Compound & Case & Functional & Remark & Quadrupole coupling C_Q of ¹⁷O [MHz] \\
\hline
amorphous 2:3:1 indium-gallium-zinc oxide & O atom (bonded to 2 In, 1 Ga and 1 Zn at 1.97 to 2.22 Å), defect-free, quenched sample 2 & LAK on r2SCAN geometries & such values missed their lab check; a learned potential made the glass & -1.70 \\
non-crystalline In-Zn oxide of metal composition In:Zn = 1:1 & O atom (bonded to 2 In and 2 Zn at 1.97 to 2.23 Å), defect-free, quenched sample 4 & LAK on r2SCAN geometries & such values missed their lab check; a learned potential made the glass & -1.97 \\
amorphous In-Ga-Zn oxide (In:Ga:Zn = 10:1:1) & O atom (bonded to 2 In and 1 Ga at 1.83 to 2.13 Å) (the lower in coupling of 2 such), defect-free, quenched sample 1 & LAK on r2SCAN geometries & such values missed their lab check; a learned potential made the glass; the sign means little, as η is near 1 & -3.80 \\
amorphous 3:1:2 indium-gallium-zinc oxide & O atom (bonded to 3 In and 1 Zn; 2.71 Å from the defect) at an O vacancy holding one H (charge +1; as H on metal; the missing O was bonded to 2 In and 2 Zn; nearest metals Zn at 1.8 Å, In at 2.1 Å, In at 2.5 Å, Zn at 2.6 Å and In at 3.1 Å) & LAK on r2SCAN geometries & such values missed their lab check; a learned potential made the glass & -2.22 \\